Computed values

LC-ωPBE-D3(BJ)/SMD//B3LYP-D4 run on reaction HCl + GeH2(OH)(SiH3) → H2O + GeH2Cl(SiH3) in aqueous solution, undissociated molecules at 1 mol/L in pure water, no explicit solvent (remark: checked against only a few measurements) finished: G(products) − G(reactants) at 25 °C = -52.1 kJ mol⁻¹